Calculated properties

At the HSE06 hybrid DFT level, GdRbTe2 (space group R-3m) shows a magnetic moment per atom of 1.75 μB/atom. At the GGA-PBEsol level, Fe17La2 (space group R-3m) shows a magnetic moment per atom of 1.60 μB/atom. At the MVS level, NiPd2Fe (space group P4/mmm) (+2% biaxial strain in the (001) plane, other dimensions held) shows a magnetic moment per atom of 1.19 μB/atom. At the r2SCAN meta-GGA level, CeBiTe (space group P4/nmm) (remark: doubtful: the cells may be in different spin or electronic states, so their differences needn't come from the stated change) shows a magnetic moment per atom of 0.26 μB/atom. At the HSE06 hybrid DFT level, WMnAg2O6 (space group R3) shows a magnetic moment per atom of 0.30 μB/atom. At the DFT-LDA level, HgMnTe2 (space group R-3m) (noncollinear tetrahedral spin configuration) shows a magnetic moment per atom of 0.00 μB/atom. At the r2SCAN meta-GGA level, hexagonal USi2 (remark: doubtful: the cell isn't fully relaxed) shows a magnetic moment per atom of 0.75 μB/atom. At the GGA-PBEsol level, V4CaO10 (space group Pmm2) (collinear AFM, moments changing sign from one (100) plane to the next) shows a magnetic moment per atom of 0.05 μB/atom. According to r2SCAN meta-GGA, GaAlZnCu4Mn (space group P4/mmm) has a magnetic moment per atom of 0.46 μB/atom. At the HISS level, Fe3B (space group I-42m) ((001)-plane biaxial strain: -1.5%) shows a magnetic moment per atom of 1.97 μB/atom. At the r2SCAN meta-GGA level, Co8W3Ti (space group P3m1) shows a magnetic moment per atom of 1.06 μB/atom. At the GGA-PBEsol level, Co3RhN (space group Pm-3m) shows a magnetic moment per atom of 1.14 μB/atom. According to r2SCAN meta-GGA, TiNaCs2Cl6 (space group Fm-3m) (at 6 GPa) has a magnetic moment per atom of 0.10 μB/atom. According to DFT-LDA, Ni2Pt2Fe3Mn3 (space group P4mm) has a magnetic moment per atom of 1.70 μB/atom. At the HSE06 hybrid DFT level, Zr2HfCo2S8 (space group C2/m) (in the Mn2HfZr2S8 lattice) shows a magnetic moment per atom of 0.15 μB/atom. According to r2SCAN meta-GGA, CoCaF5 (space group C2/m) (-3% equibiaxial strain in (001), other strain components zero) has a magnetic moment per atom of 0.00 μB/atom. At the r2SCAN meta-GGA level, Ni4PtFeMn4 (space group P4mm) shows a magnetic moment per atom of 2.20 μB/atom. At the HSE06 hybrid DFT level, Fe2Si (space group P-3m1) shows a magnetic moment per atom of 1.47 μB/atom. According to WC, ordered MoIn0.5Ga0.5O4 (space group Imm2) (at 7.5 GPa) has a magnetic moment per atom of 0.15 μB/atom. At the DFT-LDA level, GaNiCo2 (space group P4/mmm) (parallel spin alignment) shows a magnetic moment per atom of 0.68 μB/atom. According to BEEF-vdW, UAu2Sn (space group R-3m) has a magnetic moment per atom of 0.00 μB/atom. At the r2SCAN meta-GGA level, Ti3Si (space group Fm-3m) shows a magnetic moment per atom of 0.45 μB/atom. At the MVS level, C12H12Br2Cl2CuN2 (space group P-1) shows a magnetic moment per atom of 0.03 μB/atom. At the PBEsol+SOC level, MnCo2Fe9 (space group P4/mmm) shows a magnetic moment per atom of 2.32 μB/atom.